Calculated properties

Ba1 Cu2 O4 Pd1 (Ama2) was studied in MACE-MPA-0 (machine-learned potential) (remark: doubtful: the cell and its end members may not have kept one structure), where its mixing enthalpy with respect to Pm3̄n BaCu₃O₄ and Pm3̄n BaPd₃O₄ equals -1.785 meV atom⁻¹.